Calculated properties

crystal & symmetry & case & theory & remark & result \\
\hline
ordered InAs$_{0.25}$Sb$_{0.75}$ & Pmm2, #25 & neutral vacancy on the arsenic sublattice, 32-atom cell, from the pure elements & hybrid DFT (HSE06) & doubtful: it includes the strain energy of another functional's geometry & energy of formation 2.69 eV \\
InAl$_{8}$ & I4/mmm, #139 & neutral vacancy on the aluminum sublattice (next to 11 Al and 1 In), 27-atom cell & hybrid DFT (HSE06) & doubtful & density of states within about 0.4 eV of the Fermi energy 0.335 states/eV per atom \\
K2AcLaS4 & P2/m & - & DFT (r2SCAN) & - & a-axis lattice constant 7.555 Å; b 4.361 Å; cell length c 7.759 Å \\
CsRbSrSe$_{2}$O$_{8}$ & R3m, #160 & - & DFT (r2SCAN) & - & CBM effective mass 0.52 m0 \\